LC-ωPBE-D3(BJ)/SMD//B3LYP-D4 gives Si–H bond scission by HF(aq) in the Si(GeH₃)(OH)₂–H cluster model of SiGe (3 further explicit waters, etchant at 1 mol/L, an alternative to the lowest path found, associative path) (remark: this method missed its lab check; a structure keeps a stray imaginary mode) a Gibbs energy barrier at 25 °C (largest rise from the reactants or any minimum reached first) of 74.5 kJ/mol.
PBEsol gives a F-for-Ti substitution (F(Ti)) in TiSi₂ [No. 63] (remark: not checked against measurements; a host atom left its site as it relaxed) a formation energy relative to that of F's most stable site (extreme Ti-rich limit, where a native defect costs no energy) of 2.66 eV, a formation energy relative to that of F's most stable site (extreme Si-rich limit, where a native defect costs no energy) of 0.00 eV and a formation energy relative to that of F's most stable site (chemical potentials midway between their two extremes) of 0.77 eV.
RPBE on rescaled rev-vdW-DF2 geometries predicts that outward diffusion of N at the Ta(110) surface (1.6 N atoms/nm², from its most stable site 2.15 to 4.3 Å deep to that up to 2.15 Å deep) has an overall barrier (without zero-point energy) of 1.86 eV.
transition-state theory on ωB97M-V//r2SCAN+rVV10 gives the reaction N-AlEt2* + NH3 → N-AlEt(NH2)* + C2H6 (co-reactant's ligand exchange; following N-H* + AlEt3 → N-AlEt2* + C2H6; the grafted Al is bonded to one N and two NH2 of the surface) on beta-Si₃N₄ (0001) surface, 6.0 NH₂/nm² + 6.0 NH/nm² (1.50 nm² cell) (remark: r2SCAN+rVV10 missed its lab check on barriers; a higher saddle may lie on the way; a lower path may exist) a log10 of the rate of crossing the barrier in s⁻¹ (from the gas at 1 Torr, per free site, 100 °C) of -17.3, a log10 of the rate of crossing the barrier in s⁻¹ (from the gas at 1 Torr, per free site, 200 °C) of -13.1, a log10 of the rate of crossing the barrier in s⁻¹ (from the gas at 1 Torr, per free site, 300 °C) of -10.4, a log10 of the rate of crossing the barrier in s⁻¹ (from the gas at 1 Torr, per free site, 400 °C) of -8.5, a log10 of the rate constant of crossing the barrier in s⁻¹ (from the adsorbed state, 100 °C) of -11.3 and a log10 of the rate constant of crossing the barrier in s⁻¹ (from the adsorbed state, 200 °C) of -6.4.
a mean-field microkinetic model on RPBE//rev-vdW-DF2 (worse than guessing on published processes) gives thermal ALD of RuSi on Ru/Si-terminated CsCl-type RuSi(110) from Ru(chd)(CO)3, then SiHCl3, then H2 (doses: 10 Pa for 2 s then 100 Pa for 10 s then 100 Pa for 10 s, with 5 s purges, chd: 1,3-cyclohexadiene) (remark: this model missed its lab check; growth from the precursor alone may be false; the model has no sink for the precursor's carbon, so any that stays limits growth; some by-products' volatility is assumed; no growth of RuSi; that may be false, as this functional puts deposition too far uphill) a net Ru growth per cycle (100 °C) of 0.00 atoms/nm², a net Si growth per cycle (100 °C) of 0.00 atoms/nm², a net Ru growth per cycle (200 °C) of 0.00 atoms/nm², a net Si growth per cycle (200 °C) of 0.00 atoms/nm², a net Ru growth per cycle (300 °C) of 0.00 atoms/nm² and a net Si growth per cycle (300 °C) of 0.00 atoms/nm².
LAK on r2SCAN geometries predicts that an O atom (bonded to 2 In, 1 Ga and 1 Zn; 2.80 Å from the defect) at an O vacancy (charge +2; the missing O was bonded to 1 In and 3 Zn; nearest metals In at 2.0 Å, Zn at 2.0 Å, Zn at 2.3 Å, Zn at 3.1 Å and Zn at 3.2 Å) in a-InGaZnO₄ at a low density of 4.75 g/cm³ (remark: such values missed their lab check; a learned potential made the glass) has a quadrupole coupling C_Q of ¹⁷O of 2.59 MHz.
rev-vdW-DF2 gives CC(C)NH₂ on Co(0001) (remark: this method missed its lab check) a formation energy (against CH4(g), NH3(g) and H2(g)) of 4.23 eV.
r2SCAN+rVV10//rev-vdW-DF2 gives the reaction C2H4* → 2 CH2* on Si-terminated hexagonal MoSi2(10-11) (remark: not checked against measurements) a reaction energy (each species adsorbed separately) of -0.24 eV.
r2SCAN predicts that Ti [P63/mmc] has a lattice constant a of 2.939 Å and a lattice constant c of 4.644 Å.
rev-vdW-DF2 gives the band of the symmetric N-C stretch of CH3 bonded to N (mixed with the rock of CH3 bonded to N; Si-N stretch of N bonded to two C and Si; one mode per cell) at the reacting site after the step SiMe3(NMe2) → SiMe3* + NMe2* on clean Si(100)-p(2×2) with buckled dimers (1.2 nm² cell) (remark: not checked against measurements; the product may have lower forms) an infrared intensity (per cell, field normal to the surface) of 25 km/mol.
r2SCAN+rVV10 gives the reaction SiMe3(NMe2) → SiMe3* + NMe2* (dissociative adsorption) on bare rutile TiO2(110) (1.15 nm² cell) (remark: not checked against measurements; sensitive to the slab's thickness) an adsorption energy before reaction (negative if bound) of -1.18 eV and a reaction energy (from the separated reactants to the product) of -2.03 eV.
DLPNO-CCSD(T)/CBS//B3LYP-D4 plus ωB97M-V/SMD solvation predicts that the aqueous cleavage of the Si-N bond of Si(OH)3-NH2 (a cluster model of silicon nitride) by HF2⁻ (3 further explicit waters, etchant at 1 mol/L, associative path) (remark: this method missed its lab check; the change with temperature is unreliable; ωB97M-V's Si-N barriers are far below those from measured etch rates) has a log10 of the Eyring rate per bond in s⁻¹ (80 °C, 1 mol/L of etchant) of 5.4.